Simulation summary

Compound & Space group & System & Functional & Result \\
\hline
orthorhombic Ca$_2$HfO$_4$ & Pbam & (010)-oriented surface & r2SCAN & specific surface energy 1.33 J m-2 \\
Ag4Zn3 & I4/mmm & - & r2SCAN & crystallographic density D$_x$ 9.39 g/cm³; formation energy with respect to competing phases 19 meV per atom; E$_{coh}$ 2.30 eV atom⁻¹; DOS(E$_F$) 0.26 per eV per atom \\